H-covered 4H-SiC(0001), reaction NH2(g) + H* → NH3(g) (abstraction by a radical) at a surface Si atom, 0.98 nm² cell by transition-state theory on HSE06-D3(BJ)//r²SCAN+rVV10 (remark: r2SCAN+rVV10 missed its lab check on barriers) => log10 of the reaction rate per free site (s⁻¹) from the gas phase at 1 Torr and 1100 °C 4.3, log10 of the reaction rate per free site (s⁻¹) from the gas phase at 1 Torr and 1350 °C 4.4, log10 of the reaction rate per free site (s⁻¹) from the gas phase at 1 Torr and 1600 °C 4.5
monoclinic P21/c phase of ZrO2 with 12.5% substitutional V on the cation sublattice, compensated by vacancies on 3.12% of the same sublattice, fully relaxed, single Zr27V4O64 SQS by r²SCAN+rVV10 (remark: not checked against measurements) => min(apc, bpc, cpc) 5.098 angstrom, length of the middle pseudocubic axis 5.145 angstrom, largest of the three pseudocubic cell lengths 5.355 angstrom
amorphous Ta2O5 with 4.7 OH per nm², reaction Hf(OiPr)4 → Hf(OiPr)3* + OiPr* (Hf(OiPr)4 = tetraisopropoxohafnium), 1.27 nm² cell by ωB97M-V//r²SCAN+rVV10 (remark: not checked against measurements; one patch of a glass that a learned potential made; the slab has a lower form) => ΔEr for forming the adsorbed products from the non-interacting reactants -3.28 eV
single Mo adatom on the Cu(100) surface alloy with 25 at.% Ti in the outermost layer by DFT-PBEsol (remark: the adatom is metastable, as it's lower once it enters or rearranges the surface; the added element's arrangement is assumed) => place-exchange energy with a surface atom -0.363 eV
amorphous SiO2 with 4.1 OH per nm², reaction O-H* + O-SiPh(OMe)2* → (O)2SiPh(OMe)* + MeOH (later ligand exchange; following O-H* + SiPh(OMe)3 → O-SiPh(OMe)2* + MeOH; the grafted Si is bonded to one O of the surface), 1.45 nm² cell by r²SCAN+rVV10 (remark: may be largely strain; one patch of a glass that a learned potential made) => interatomic distance of the newly created Si-O bond in the reaction product 1.66 angstrom
B in place of one Si atom 0.4 Å below the Si-terminated NbSi2(10-12) surface, B relaxes off the site by BEEF-vdW on rescaled rev-vdW-DF2 geometries (remark: the same calculation in rev-vdW-DF2 missed its lab check on pure metals) => ΔE_sub (B from BH3(g) − 3/2 H2(g), Si to Si(s)) -0.11 eV, energy change on moving the impurity to this site from an equivalent site 4.1 Å below the surface -0.90 eV
the reaction Al(acac)* → Al* + acac* on Al-terminated θ-CuAl2(001) precovered with 10.9 O per nm², 1.46 nm² cell, acac: acetylacetonate by harmonic transition-state theory on r²SCAN+rVV10//rev-vdW-DF2 (remark: the same calculation in rev-vdW-DF2 missed its lab check on clean surfaces' barriers; the surface itself rearranges; the layer rearranges into a lower form than its reference; the layer has a lower arrangement that the search missed; the saddle has no imaginary mode on a rigid slab; counts from the reactant's rearranged layer; the top may be too high, as its layer is in a higher form than the reactant's; may include a further rebuilding of the surface; the barrier may be too low, as DFT didn't follow the whole path) => log10 of the rate constant of the forward reaction in s⁻¹ at 200 °C -7.7, log10 of the rate constant of the forward reaction in s⁻¹ at 300 °C -4.2, log10 of the rate constant of the forward reaction in s⁻¹ at 400 °C -1.7
the gas-phase dissociative ionization e⁻ + SiHClI → SiClI⁺ + H + 2 e⁻ by PBE0-D3(BJ)//ωB97X-D3(BJ) (remark: not checked against measurements) => minimum energy thermochemically required for the reaction at 0 K 11.07 eV
amorphous mixed oxide of indium, gallium and zinc in the atomic proportions 2:1:1, O vacancy holding two H (charge +1; as two H on metals; the missing O was bonded to 1 In, 1 Ga and 1 Zn; nearest metals Zn at 1.7 Å, Ga at 2.0 Å, In at 2.3 Å, Ga at 2.8 Å and Zn at 3.6 Å) by LAK on r²SCAN geometries (remark: not checked against measurements; a learned potential made the glass; the structure isn't a minimum in HSE06; this form is never the stable one in HSE06) => root-mean-square width of the entire electron spin resonance spectrum arising from indium, gallium and hydrogen hyperfine interactions 16.7 mT, standard deviation of the full EPR spectrum due to In, Ga and H hyperfine splittings excluding the largest-contributing nucleus 12.1 mT, participation ratio (PR) of the spin density as a fraction of a roughly 170-atom cell 0.056
amorphous mixed oxide of indium, gallium and zinc in the atomic proportions 1:1:2, O atom (bonded to 1 Ga and 3 Zn; 3.74 Å from the defect) at an O vacancy holding one H (charge +1; as H on metal; the missing O was bonded to 1 In, 1 Ga and 2 Zn; nearest metals Zn at 1.6 Å, In at 2.0 Å, Ga at 2.5 Å, Zn at 3.1 Å and Zn at 3.3 Å) by DFT-r2SCAN (remark: such values missed their lab check; a learned potential made the glass; includes a lasting rearrangement of the glass) => nuclear quadrupole coupling constant C_Q of ¹⁷O -4.15 MHz, quadrupolar asymmetry parameter ηQ 0.26
vapor-phase conversion of CuI and SiH2Cl2 into CuCl and SiH2ClI by exchange of ligands by CCSD(T)//ωB97X-D3(BJ) (remark: not checked against measurements) => enthalpy change from reactants to products at 298 K 58.1 kJ mol⁻¹
amorphous mixed oxide of indium, gallium and zinc in the atomic proportions 3:1:1, In atom (bonded to 6 O; 3.75 Å from the defect) at an O vacancy holding one H (charge -1; as H on metal; the missing O was bonded to 2 In and 2 Zn; nearest metals Zn at 2.0 Å, In at 2.3 Å, In at 2.4 Å, Ga at 2.5 Å and Zn at 2.6 Å) by HSE06 on r²SCAN geometries (remark: such values missed their lab check, which had only other elements; a learned potential made the glass; it may ionize in a larger cell; metals trap two of the electrons, and in HSE06 such forms are almost never as stable as charge +1) => ¹¹⁵In quadrupolar coupling constant C_Q -199 MHz
wurtzite BeO alloyed with Zn at 33.3% of the cation sites, fully relaxed, single Be32Zn16O48 SQS by r²SCAN+rVV10 (remark: not checked against measurements) => lattice parameter a 2.867 angstrom, c lattice parameter 4.649 angstrom
cubic TiN (#225), freestanding [100]-oriented nanowire, 0.59 nm in diameter,, 12 atoms per unit cell, composition Ti6N6, T = 300 K, transport along the wire axis by RPBE on rescaled r²SCAN geometries (remark: not checked against measurements) => G_ball (ΔEF = -0.2 eV) 4.07 G₀, G_ball (ΔEF = -0.1 eV) 4.84 G₀, G_ball (ΔEF = +0.1 eV) 4.20 G₀, G_ball (ΔEF = +0.2 eV) 3.81 G₀
InGaZnO4 in the amorphous state, O atom (bonded to 1 In, 1 Ga and 1 Zn; 3.04 Å from the defect) at an O vacancy (charge 0; the missing O was bonded to 1 In, 1 Ga and 1 Zn; nearest metals Ga at 1.7 Å, Zn at 1.8 Å, In at 2.4 Å, Zn at 3.2 Å and In at 3.4 Å) by DFT-r2SCAN (remark: such values missed their lab check; a learned potential made the glass; the sign means little, as η is near 1) => nuclear quadrupole coupling constant C_Q of ¹⁷O -5.40 MHz, quadrupolar asymmetry parameter ηQ 0.91
polar o-phase (Pca21) Hf0.5Zr0.5O2 (101) film with 6 layers of metal ions and vacuum on both sides, polar axis along c, alternating Hf and Zr planes, 3 H2O adsorbed on each surface and 1 H⁺ transferred from the positive to the negative surface per 37 Å² cell by LDA on r²SCAN+rVV10 geometries (remark: not checked against measurements) => E_surf (mean of both faces, relative to the crystal and free H2O at 0 K) -0.45 J/m², energy measured from the monoclinic (P21/c) bulk and a reservoir of free H2O at 0 K -127.3 meV per cation, relative energy of the parent bulk polymorph, referenced to bulk monoclinic P21/c 43.3 meV per cation, E_ads(H2O) per cell vs. the bare slab (negative = favourable) -11.691 eV
Mo (Im-3m), Si on Mo's site next to a vacancy of Mo, in the lowest form on its migration path by DFT-r2SCAN (remark: a rival form or path lies close; the same calculation in PBEsol missed its lab check) => Ω_rel -8.9 Å3
one Re atom on a perfect, vacancy-free 1T-PtSe2 ML sheet (freestanding) by r²SCAN+rVV10 (remark: this method missed its lab check; may not be converged) => E_f of the penetration transition state (μ_Re = bulk Re) 4.65 eV
monoclinic ZrO2 (#14), Zr interstitial, charge +2, atom: Zr with 7 O at 2.06 to 2.28 Å, 4.3 Å from the defect by HSE06 ΔSCF on r²SCAN geometries (remark: such values missed their lab check, which had only other elements; less sure, as charge may have moved towards the hole) => ΔEB(Zr 3d) relative to the perfect crystal 0.24 eV
hydrolytic scission of the Si–Si bond of the silicon model cluster SiH(SiH3)2-SiH3 in water with F⁻ assistance, 3 extra explicit H2O, [etchant] = 1 M, associative pathway by ωB97M-V/SMD//B3LYP-D4 (remark: this method missed its lab check) => free energy of the pre-reaction complex with respect to the isolated reactants at 25 °C 29.6 kJ mol⁻¹, free energy of TS1 with respect to the isolated reactants at 25 °C (Si–O formation with 2 H transfers) 110.5 kJ mol⁻¹, G(first intermediate, adduct) − G(separated reactants) at 25 °C 98.4 kJ mol⁻¹, Gibbs free energy ΔG at 25 °C of the second transition state, in which the Si–Si bond breaks, referenced to infinitely separated reactants 123.0 kJ mol⁻¹, Gibbs free energy of the second intermediate (bond cleaved, new group on the central atom) relative to the separated reactants at 25 °C 109.1 kJ mol⁻¹, free energy at 25 °C of the third activated complex (3 hydrogen transfers) with the separated reactants taken as zero 109.7 kJ mol⁻¹
wurtzite CdSe, Br substituting for Se, dopant-favourable growth limit, (Δμ_Br, Δμ_Se) = (-1.57, -1.45) eV with respect to the elements by r²SCAN+rVV10 with HSE06 band edges + a hydrogenic model with r²SCAN's band mass (remark: not checked against measurements) => formation energy E_f of the defect with charge 0 for a Fermi level at the top of the valence band 0.51 eV
orthorhombic Si2N2O (#36), Zn substituting for Si, charge-state-specific ground-state geometry by HSEsol (remark: the supercell may bias an open shell's anisotropy; not checked against measurements) => P_min (q = -1, EF at VBM), lowest principal value of the elastic dipole tensor Pij (P > 0 for expansion) 5.0 eV, P2 (principal elastic dipole components ordered P1 ≤ P2 ≤ P3, positive = expansive), q = -1, EF = E_VBM 12.1 eV, largest principal elastic dipole component, q = -1, Fermi level referenced to and set at the VBM (positive sign for lattice dilation) 13.7 eV
Ge, interstitial Mg, most stable configuration on the diffusion path by DFT-PBEsol (remark: the same calculation in r2SCAN missed its lab check) => Ω_rel for q = +2 with EF at the valence-band maximum 20.1 Å3, V_rel (q = +2, EF = CBM) 34.3 Å3
removal of PF3 from gaseous RhCl(PF3) to leave RhCl by ωB97M-V//ωB97X-D3(BJ) (remark: not checked against measurements; a ground state's spin is unsure) => bond dissociation energy at 0 K 1.64 eV
Ru (0001), bare, reaction Ru(chd)(CO)3 → C9H7O3Ru* + H* (by C-H scission; Ru(chd)(CO)3 = tricarbonyl(1,3-cyclohexadiene)ruthenium), 1.01 nm² supercell by rev-vdW-DF2//r²SCAN+rVV10 (remark: r2SCAN+rVV10 missed its lab check on barriers; a lower path may exist) => activation barrier relative to the adsorbed state 1.18 eV, transition-state energy relative to the separated reactants -2.40 eV
wurtzite-structure Al0.75Sc0.25N with 6.25% anion-site occupancy by oxygen and 2.08% charge-compensating metal-site vacancies, film orientation (0001), +3% biaxial strain, Al35Sc12N45O3 simulation cell, one quasi-random structure by DFT (LDA) (remark: not checked against measurements) => open-circuit longitudinal sound velocity along the c axis 8.41 km s⁻¹
gas-phase dissociation Cu(CO)⁻ (in loosely held pieces) → Cu⁻ + CO by ωB97M-V//ωB97X-D3(BJ) (remark: not checked against measurements; a ground state's spin is unsure) => dissociation energy at 0 K 0.06 eV
CCCCC* → CCC* + C2* on Si-terminated NiSi2(111) by RPBE//rev-vdW-DF2 (remark: the surface itself rearranges) => activation energy from the adsorbed reactant 1.13 eV
wurtzite Al0.83Sc0.17N alloyed with Gd at 2.08% of the cation sites, fully relaxed, single Al39Sc8GdN48 SQS by DFT (LDA) (remark: the same calculation in r2SCAN+rVV10 missed its lab check) => electronic dielectric constant in the basal plane 5.03, high-frequency relative permittivity ε∞ along c 5.24
BI3 adsorbed on hydroxylated α-Al2O3(0001) with 15.3 × 10¹⁴ bridging OH per cm², molecularly adsorbed at 0.73 per nm² by r²SCAN+rVV10 (remark: a bond of the surface opens) => deformation energy of the surface 4.16 eV, energy cost of distorting the adsorbate from its free geometry to its adsorbed geometry 2.92 eV, interaction energy (E_int) of the distorted fragments, adsorbate and surface -8.81 eV, adsorption energy contribution from nonlocal vdW correlation -0.52 eV, ΔZPVE upon adsorption 0.03 eV, maximum harmonic frequency of the adsorbate 1271 1/cm
layered hexagonal GaN doped with 16.7 cat% Dy, held flat, fully relaxed, single Ga40Dy8N48 SQS by DFT (LDA) (remark: not checked against measurements) => E − Ewz 351.6 meV per formula unit
gaseous CdI2, name: cadmium diiodide by ωB97X-D3(BJ) => Cd–I interatomic distance (central atom to ligand) 2.557 angstrom, bond angle ∠(I–Cd–I) 180 deg